GeIn₄O₂Si (space group C2) by PBEsol → mixing energy relative to In₂GeO and In₂SiO in the I-42d structure 0.790 meV per atom